Formula	Space group	Case	Theory	Remark	Result
CoNiSi4	C2/m	+4.5% shear strain between [010] and [001]	PBEsol	-	density of states N(E) averaged over approximately EF ± 0.4 eV 0.185 states/eV per atom; E_strain 7.355 meV/atom; σ_shear 4.059 GPa
AgAuCo₂In₈	P422, no. 89	-	PBEsol	doubtful	density of states N(E) averaged over approximately EF ± 0.4 eV 0.672 states/eV per atom
NbCoAl2	P4/mmm	no spin	PBEsol	-	density of states N(E) averaged over approximately EF ± 0.4 eV 0.805 states/eV per atom; ΔE vs. the FM-initialized calculation 3.26 meV per Co atom
Au₅Pd₃Sn₈	P3̄m1, no. 164	+0.75% biaxial strain in the (0001) plane	WC	-	density of states N(E) averaged over approximately EF ± 0.4 eV 0.389 states/eV per atom
Mo₃TaS₆Se₂	P3m1, no. 156	-4.5% biaxial strain in the (0001) plane, other dimensions held	GFN1-xTB (tight binding)	-	density of states N(E) averaged over approximately EF ± 0.4 eV 0.227 states/eV per atom; E_strain 45.66 meV/atom; average in-plane normal stress (+ tensile, − compressive) -9.895 GPa
HfSi	Cmcm, no. 63	-	WC	-	density of states N(E) averaged over approximately EF ± 0.4 eV 0.363 states/eV per atom
BaPbRu₂O₆	P4/nbm, no. 125	-	PBE	-	density of states N(E) averaged over approximately EF ± 0.4 eV 0.580 states/eV per atom; spin polarisation in the vicinity of the Fermi level -12.70 %; largest single-site spin moment (m_max) 0.799 μB
HfCd₂	P6₃/mmc, no. 194	-	LDA	-	density of states N(E) averaged over approximately EF ± 0.4 eV 0.961 states/eV per atom
CdO	P3₁21, no. 152	on the lattice of HgO	LDA	doubtful	density of states N(E) averaged over approximately EF ± 0.4 eV 0.055 states/eV per atom
PtZrTaNbS₈	P2/m, no. 10	-	r2SCAN+rVV10	-	density of states N(E) averaged over approximately EF ± 0.4 eV 0.412 states/eV per atom
Ti₂NbMoAl₁₂	P4/mmm, no. 123	-	PBE	-	density of states N(E) averaged over approximately EF ± 0.4 eV 0.338 states/eV per atom
Nb7Co6	R-3m	-0.5% uniaxial strain along [0001]	PBEsol	-	density of states N(E) averaged over approximately EF ± 0.4 eV 1.054 states/eV per atom; E_strain 0.327 meV/atom; uniaxial stress (tension positive) -1.482 GPa
ordered Nb₀.₅Ta₀.₅VO₄	Pmmm, no. 47	-	PBE	-	density of states N(E) averaged over approximately EF ± 0.4 eV 0.519 states/eV per atom; spin polarisation in the vicinity of the Fermi level 69.68 %; largest single-site spin moment (m_max) 1.584 μB
LiHgSi12	P6/mmm	-	GFN1-xTB (tight binding)	-	density of states N(E) averaged over approximately EF ± 0.4 eV 0.469 states/eV per atom
InLiSe	C2/m, no. 12	-	PBE	-	density of states N(E) averaged over approximately EF ± 0.4 eV 0.154 states/eV per atom
Hf₂NbTi₃C₆	C2/m, no. 12	-3.6% biaxial strain in the (001) plane, other dimensions held	PBE	-	density of states N(E) averaged over approximately EF ± 0.4 eV 0.205 states/eV per atom; E_strain 67.06 meV/atom; average in-plane normal stress (+ tensile, − compressive) -28.43 GPa